{"formula": "trigonal SnGe2SiO8", "sg": "P3m1, #156", "xc": "HSE06 hybrid DFT", "theoretical smallest direct gap [eV]": 4.657}
{"formula": "Al3B3N5P", "sg": "P3m1", "xc": "PBEsol+D3", "theoretical smallest direct gap [eV]": 1.319}